Calculated properties

Pb4SnSTe4 in R3m, rhombohedral was studied in PBEsol, where its harmonic mean of the directional hole effective masses equals 0.101 m_e, its isotropic shear modulus μ (Hill approximation) equals 28.33 GPa, its E_VRH equals 70.92 GPa, its c11 equals 84.05 GPa and its c12 equals 22.84 GPa.
Within PBEsol, Ag6TaNbS8 in P-4m2, tetragonal is found to have a ΔEf of -0.49 eV/atom.
Sr3OSe2 in P-3m1 was studied in r2SCAN, where its ΔEf equals -2.44 eV/atom.
aluminum monotelluride (AlTe) in R-3m, rhombohedral was studied in rMS-RPBEl (remark: doubtful: it includes the strain energy of another functional's geometry), where its ΔEf equals -0.40 eV/atom.